1. tetragonal TiSrO3 (I4/mcm), substitutional rhenium on the titanium site, charge +2, spin 1/2, about C1 symmetry, nucleus: O with 1 Re at 1.84 Å, 1 Ti at 2.18 Å and 2 Sr at 2.75 Å, 1.84 Å from the atom with the most spin: HSE (remark: some of the distortion may be the host's own) isotropic ¹⁷O HFCC 2.14 MHz, anisotropic part b of the ¹⁷O hyperfine interaction (A∥ = a_iso + 2b) -1.89 MHz, ¹⁷O NQCC -0.73 MHz, asymmetry parameter η 0.18, Voronoi atomic spin population ρ -0.017 electrons, p-projected spin magnetization within the atom's PAW sphere -0.021 electrons
2. α-Al2O3 (R-3c), F on O's site next to La on Al's site, charge 0, spin 1/2, about C1 symmetry, nucleus: O with 4 Al at 1.86 to 1.98 Å, 1.9 Å from the atom with the most spin: r²SCAN on HSE06 geometries (remark: this charge is never the stable one; in a test radical the isotropic part was over 25% off the all-electron value) isotropic ¹⁷O HFCC -59.8 MHz, anisotropic part b of the ¹⁷O hyperfine interaction (A∥ = a_iso + 2b) -4.30 MHz
3. HfSiO4 (I41/amd), substitutional fluorine on the oxygen site adjacent to substitutional yttrium on the hafnium site, charge +1, spin 1/2, about Cs symmetry, nucleus: O with 1 Si at 1.63 Å and 2 Hf at 2.13 to 2.25 Å, 2.72 Å from the atom with the most spin, mean of 2 alike: r²SCAN on HSE06 geometries (remark: in a test radical the isotropic part was over 25% off the all-electron value) isotropic ¹⁷O HFCC -6.22 MHz, anisotropic part b of the ¹⁷O hyperfine interaction (A∥ = a_iso + 2b) -8.09 MHz
4. monoclinic HfO2 (P21/c), substitutional tungsten on the hafnium site adjacent to the oxygen self-interstitial, charge +1, spin 1/2, about C1 symmetry, nucleus: O with 3 Hf at 2.03 to 2.17 Å, 2.58 Å from the atom with the most spin: HSE (remark: this charge is never the stable one) isotropic ¹⁷O HFCC -6.69 MHz, anisotropic part b of the ¹⁷O hyperfine interaction (A∥ = a_iso + 2b) -4.81 MHz, Voronoi atomic spin population ρ 0.026 electrons, l = 0 projected spin population in the atom's PAW sphere 0.001 electrons, p-projected spin magnetization within the atom's PAW sphere 0.023 electrons
5. ordered Hf0.5Zr0.5O2 (Pc), substitutional gallium on the hafnium site adjacent to substitutional lanthanum on the hafnium site, polar orthorhombic phase, Hf and Zr in alternate (001) planes, charge -1, spin 1/2, about C1 symmetry, nucleus: O with 1 O at 2.09 Å, 1 Hf at 2.13 Å and 2 Zr at 2.15 to 2.24 Å, with the most spin: HSE (remark: this charge is never the stable one) isotropic ¹⁷O HFCC -83.3 MHz, anisotropic part b of the ¹⁷O hyperfine interaction (A∥ = a_iso + 2b) -83.5 MHz, ¹⁷O NQCC -8.36 MHz, asymmetry parameter η 0.24, Voronoi atomic spin population ρ 0.519 electrons, l = 0 projected spin population in the atom's PAW sphere 0.014 electrons
6. monoclinic ZrO2 (P21/c), substitutional fluorine on the oxygen site adjacent to substitutional titanium on the zirconium site, charge -1, spin 1, on the O site with 3 Zr at a mean 2.09 Å, about C1 symmetry, nucleus: O with 3 Zr at 2.12 to 2.20 Å and 1 Ti at 2.29 Å, 2.29 Å from the atom with the most spin: r²SCAN on HSE06 geometries (remark: in a test radical the isotropic part was over 25% off the all-electron value) isotropic ¹⁷O HFCC 0.52 MHz, anisotropic part b of the ¹⁷O hyperfine interaction (A∥ = a_iso + 2b) 0.54 MHz
7. A-La2O3, substitutional iron on the lanthanum site, charge +1, spin 3, about Cs symmetry, nucleus: O with 1 Fe at 1.90 Å and 3 La at 2.49 to 2.67 Å, 1.9 Å from the atom with the most spin, mean of 2 alike: DD-PBE0 on HSE06 geometries isotropic ¹⁷O HFCC -8.72 MHz, anisotropic part b of the ¹⁷O hyperfine interaction (A∥ = a_iso + 2b) 1.11 MHz, Voronoi atomic spin population ρ 0.234 electrons
8. MgO (Fm-3m), Os on Mg's site, charge +3, spin 3/2, about Oh symmetry, nucleus: O with 6 Mg at 2.08 to 2.14 Å, 3.6 Å from the atom with the most spin, mean of 8 alike: DD-PBE0 on HSE06 geometries isotropic ¹⁷O HFCC -0.33 MHz, anisotropic part b of the ¹⁷O hyperfine interaction (A∥ = a_iso + 2b) -0.22 MHz, ¹⁷O NQCC -0.07 MHz, Voronoi atomic spin population ρ 0.002 electrons
9. β-Ga2O3, substitutional iron on the gallium site adjacent to substitutional lithium on the gallium site, charge 0, spin 5/2, on the Ga site with 4 O at a mean 1.84 Å and the Ga site with 6 O at a mean 2.00 Å, about C1 symmetry, nucleus: O with 1 Fe at 1.73 Å, 1 Ga at 1.87 Å and 1 Li at 1.96 Å, 1.73 Å from the atom with the most spin: HSE isotropic ¹⁷O HFCC -5.73 MHz, anisotropic part b of the ¹⁷O hyperfine interaction (A∥ = a_iso + 2b) 6.45 MHz, ¹⁷O NQCC -6.85 MHz, asymmetry parameter η 0.35, Voronoi atomic spin population ρ 0.122 electrons, l = 0 projected spin population in the atom's PAW sphere 0.004 electrons
10. bixbyite Y2O3, substitutional calcium on the yttrium site adjacent to hydrogen at an interstitial site, charge -1, spin 1/2, on the Y site with 6 O at a mean 2.28 Å, about C1 symmetry, nucleus: O with 4 Y at 2.24 to 2.34 Å and 1 H at 2.54 Å, 2.54 Å from the atom with the most spin, mean of 2 alike: r²SCAN on HSE06 geometries (remark: this charge is never the stable one; in a test radical the isotropic part was over 25% off the all-electron value) isotropic ¹⁷O HFCC -13.1 MHz, anisotropic part b of the ¹⁷O hyperfine interaction (A∥ = a_iso + 2b) -7.25 MHz
11. quartz (SiO2) (P3221), substitutional carbon on the oxygen site adjacent to substitutional zirconium on the silicon site, charge +1, spin 1/2, about C1 symmetry, nucleus: O with 2 Si at 1.60 to 1.61 Å, 3.12 Å from the atom with the most spin: PBEsol on HSE06 geometries (remark: a lower, rearranged state exists) isotropic ¹⁷O HFCC -4.77 MHz, anisotropic part b of the ¹⁷O hyperfine interaction (A∥ = a_iso + 2b) -1.11 MHz, ¹⁷O NQCC -5.05 MHz, Voronoi atomic spin population ρ 0.011 electrons
12. wurtzite ZnO (P63mc), Ag on Zn's site next to a vacancy of O, charge 0, spin 1/2, about Cs symmetry, nucleus: O with 4 Zn at 1.94 to 2.01 Å, 4.06 Å from the atom with the most spin, mean of 2 alike: HSE (remark: this charge is never the stable one) isotropic ¹⁷O HFCC -13.6 MHz, anisotropic part b of the ¹⁷O hyperfine interaction (A∥ = a_iso + 2b) -4.37 MHz, ¹⁷O NQCC -0.81 MHz, asymmetry parameter η 0.11, Voronoi atomic spin population ρ 0.027 electrons, l = 0 projected spin population in the atom's PAW sphere 0.002 electrons
13. rutile SnO2 (P42/mnm), substitutional manganese on the tin site, charge -1, spin 2, about C2h symmetry, nucleus: O with 2 Sn at 2.04 Å and 1 Mn at 2.05 Å, 2.05 Å from the atom with the most spin, mean of 2 alike: r²SCAN on HSE06 geometries (remark: in a test radical the isotropic part was over 25% off the all-electron value) isotropic ¹⁷O HFCC -10.2 MHz, anisotropic part b of the ¹⁷O hyperfine interaction (A∥ = a_iso + 2b) 0.46 MHz
14. α-quartz GeO2 (P3121), substitutional yttrium on the germanium site adjacent to the oxygen vacancy, charge 0, spin 1/2, about C1 symmetry, nucleus: O with 2 Ge at 1.77 to 1.78 Å and 1 Y at 2.90 Å, 1.78 Å from the atom with the most spin: HSE (remark: this charge is never the stable one) isotropic ¹⁷O HFCC -42.8 MHz, anisotropic part b of the ¹⁷O hyperfine interaction (A∥ = a_iso + 2b) -17.2 MHz, ¹⁷O NQCC -6.30 MHz, asymmetry parameter η 0.83, Voronoi atomic spin population ρ 0.097 electrons, l = 0 projected spin population in the atom's PAW sphere 0.005 electrons
15. ZrSiO4 (I41/amd), substitutional phosphorus on the silicon site adjacent to substitutional yttrium on the zirconium site, charge +1, spin 1/2, about Cs symmetry, nucleus: O with 1 Si at 1.59 Å, 1 Zr at 2.14 Å and 1 Y at 2.35 Å, 2.52 Å from the atom with the most spin: r²SCAN on HSE06 geometries (remark: in a test radical the isotropic part was over 25% off the all-electron value) isotropic ¹⁷O HFCC -3.28 MHz, anisotropic part b of the ¹⁷O hyperfine interaction (A∥ = a_iso + 2b) -6.64 MHz